Calculated properties

HSE06 predicts that Ag2S3 (No. 43) has a calculated E_gap of 1.95 eV.